DFT results

NaNbTe2 [P-6m2] by RPA@r2SCAN → E_f -0.78 eV/atom
PbTl5Au6Ba2 [Pm] by HSE06 (remark: doubtful: it includes the strain energy of another functional's geometry) → E_f -0.35 eV/atom
Fe2InGa3Se8 [C2], spins ferromagnetic by rev-vdW-DF2 (remark: doubtful: it includes the strain energy of another functional's geometry) → E_f -0.39 eV/atom
CuAg3C4N4S4 [P1] by PET-OMAD-S (machine-learned potential) → E_f 0.26 eV/atom
AuPd [Fd-3m] by vdW-DF-C09 (remark: doubtful: it includes the strain energy of another functional's geometry) → E_f -0.04 eV/atom
Fe2TiHf3 [Amm2] by rMS-RPBEl (remark: doubtful: it includes the strain energy of another functional's geometry) → E_f -0.14 eV/atom
Ag2BaSiS3Se [Cmm2] by PBEsol → E_f -0.89 eV/atom
Ba2IrPtO6 [P-3m1] by MS-PBEl (remark: doubtful: it includes the strain energy of another functional's geometry) → E_f -1.45 eV/atom
KLi2ICl2 [I-42m] by PET-MAD-S 1.6 (machine-learned potential) → E_f -1.94 eV/atom
YLuSi2 [Amm2] by PET-OMat-S (machine-learned potential) → E_f -0.82 eV/atom
KRbP6 [P4/nbm] by PBEsol → E_f 0.16 eV/atom
TaW2Cu [Fm-3m] by BEEF-vdW → E_f 0.46 eV/atom
Hg2MgS3 [Cc] by SevenNet-0 (machine-learned potential) → E_f -0.54 eV/atom
Sc4GeAsTe2 [P2/m] by PBEsol → E_f -1.23 eV/atom
Zn3Cd2S2Se3 [Imm2] by r2SCAN → E_f -0.84 eV/atom
Ti2Zr3Si3 [Cmcm] by PET-OMat-S (machine-learned potential) → E_f -0.77 eV/atom
In3PAs2 [I-4m2] by LDA → E_f -0.21 eV/atom
ZnPd2Ca2 [Immm] by PBEsol → E_f -0.66 eV/atom
Ge7Sn [P-43m] by PBEsol → E_f 0.03 eV/atom
BiLu5S4 [Immm] by PBEsol → E_f -1.63 eV/atom
Ru2IrO6 [P-3m1] by PBEsol → E_f -0.78 eV/atom
Rb2Ge2Se5 [P21/c] by r2SCAN+rVV10 → E_f -0.81 eV/atom
Cu2MgF12 [P-4m2] by rev-vdW-DF2 → E_f -1.32 eV/atom
LaNaSi2O6 [P4/mmm] by r2SCAN → E_f -2.98 eV/atom